Calculated properties

crystal, space group, case, functional, remark, result
YRuZnSi₂, "I4̄m2, #119", -, SCAN+rVV10, -, electronic density of states near the Fermi level (within about 0.2 eV) 0.642 states/eV per atom
TiVMoCo, F-43m, -, M06-SX, -, electronic density of states near the Fermi level (within about 0.2 eV) 0.161 states/eV per atom; Fermi velocity averaged over the Fermi surface 3.589 10⁵ m/s
LaAuZn2Si, Imm2, on the lattice of LaAuZn2Ge, rSCAN, -, electronic density of states near the Fermi level (within about 0.2 eV) 0.341 states/eV per atom
PtZnIn2, P63/mmc, -, r2SCAN, -, electronic density of states near the Fermi level (within about 0.2 eV) 0.434 states/eV per atom
DyTi2Co2, I4/mmm, +1.5% uniaxial strain along [100], PBEsol+U+SOC, -, electronic density of states near the Fermi level (within about 0.2 eV) 0.844 states/eV per atom; max. atomic spin moment ms 4.934 μB; highest atom-resolved orbital moment mL in absolute value 2.840 μB
TaAgZn2, P4mm, on the lattice of TaCuZn2, HSE12, -, electronic density of states near the Fermi level (within about 0.2 eV) 0.227 states/eV per atom; Fermi velocity averaged over the Fermi surface 9.563 10⁵ m/s
Nb₄AsP₃, "C2, #5", "+1.5% biaxial strain in the (001) plane, other dimensions held", PBEsol, -, electronic density of states near the Fermi level (within about 0.2 eV) 0.130 states/eV per atom; strain energy Es 10.45 meV per atom; mean in-plane stress σ∥ (positive = tensile) 6.707 GPa
ZrRuAl₂, "Cmcm, #63", -, MS2, -, electronic density of states near the Fermi level (within about 0.2 eV) 0.834 states/eV per atom
TiTaSnSe₆, "P3m1, #156", -, r2SCAN, -, electronic density of states near the Fermi level (within about 0.2 eV) 0.329 states/eV per atom
Mg₂La₂Sb₂N, "I4/mmm, #139", -, mBEEF, -, electronic density of states near the Fermi level (within about 0.2 eV) 0.326 states/eV per atom
CaInF₆, "Fm3̄m, #225", -, HSE06, -, electronic density of states near the Fermi level (within about 0.2 eV) 1.356 states/eV per atom; arithmetic mean of the Voigt and Reuss shear moduli 10.19 GPa; VRH-averaged elastic modulus E 28.71 GPa; second-order elastic constant C11 114.4 GPa; second-order elastic constant C12 21.07 GPa; second-order elastic constant C44 0.76 GPa
LuAuGe, "P6₃mc, #186", +1% uniaxial strain along [1-100], r2SCAN, "doubtful: the average over energy may be far from the value at the Fermi level itself, and can even change the other way", electronic density of states near the Fermi level (within about 0.2 eV) 0.175 states/eV per atom
Nb₂VMn, "Fm3̄m, #225", -, HSE06, "doubtful: a missing or small moment may come from starting with too little spin, or none", electronic density of states near the Fermi level (within about 0.2 eV) 0.961 states/eV per atom
LaPtGe₃, "I4mm, #107", -, r2SCAN+SOC, -, electronic density of states near the Fermi level (within about 0.2 eV) 0.262 states/eV per atom
TaRh₂, "Cmcm, #63", -3.6% biaxial strain in the (010) plane, r2SCAN, -, electronic density of states near the Fermi level (within about 0.2 eV) 0.664 states/eV per atom; strain energy Es 49.41 meV per atom; mean in-plane stress σ∥ (positive = tensile) -14.87 GPa
NbAl7, P2/m, -, LDA, doubtful, electronic density of states near the Fermi level (within about 0.2 eV) 0.493 states/eV per atom
beta-dimolybdenum nitride, -, -, PBEsol, -, electronic density of states near the Fermi level (within about 0.2 eV) 0.687 states/eV per atom
RhCo₃Al₄, "P4/mmm, #123", -, vdW-DF2, -, electronic density of states near the Fermi level (within about 0.2 eV) 0.563 states/eV per atom
Rh₂PtCoAl₄, "R3̄m, #166", -, LDA, -, electronic density of states near the Fermi level (within about 0.2 eV) 0.698 states/eV per atom; spin polarisation near the Fermi level 3.36 %; max. atomic spin moment ms 0.195 μB
Mn₄PtNi, "Cmmm, #65", -, PBEsol+SOC, "doubtful: the run may have ended in a false, metastable or unconverged electronic or spin state", electronic density of states near the Fermi level (within about 0.2 eV) 1.492 states/eV per atom; max. atomic spin moment ms 0.748 μB; highest atom-resolved orbital moment mL in absolute value 0.013 μB
Ba₂ZnSbO₆, "Fm3̄m, #225", on the lattice of Ba2MgSbO6, PBEsol, -, electronic density of states near the Fermi level (within about 0.2 eV) 0.955 states/eV per atom
tantalum disilicide, "P4/nmm, #129", on the lattice of TaGe2, WC, -, electronic density of states near the Fermi level (within about 0.2 eV) 0.445 states/eV per atom
Ti₂PdAg, "Fm3̄m, #225", -, PBEsol, -, electronic density of states near the Fermi level (within about 0.2 eV) 1.533 states/eV per atom; Fermi velocity averaged over the Fermi surface 2.405 10⁵ m/s; spin polarisation near the Fermi level 13.98 %; max. atomic spin moment ms 0.302 μB
SnSi₃C₆, "Cm, #8", at 10 GPa, r2SCAN, -, electronic density of states near the Fermi level (within about 0.2 eV) 0.150 states/eV per atom